Calculated properties

r²SCAN on HSE06 geometries gives V(N)–Hf(Al) in AlN (charge -1, spin 1/2, about C1 symmetry, nucleus: Al with 3 N at 1.92 to 1.95 Å, 2.76 Å from the atom with the most spin) (remark: the isotropic part lacks core polarization) a ²⁷Al isotropic hyperfine coupling constant of -54.5 MHz and a ²⁷Al dipolar hyperfine coupling b (A∥ = a_iso + 2b) of 3.20 MHz.
DD-PBE0 on HSE06 geometries gives Zr(Al)–Cl(O) in α-Al₂O₃ (R3̄c, No. 167) (charge 0, spin 1, about C1 symmetry, nucleus: Al with 6 O at 1.85 to 2.01 Å, 3.47 Å from the atom with the most spin) (remark: the ground state is unsure; the isotropic part lacks core polarization) a ²⁷Al isotropic hyperfine coupling constant of 11.0 MHz and a ²⁷Al dipolar hyperfine coupling b (A∥ = a_iso + 2b) of 0.76 MHz.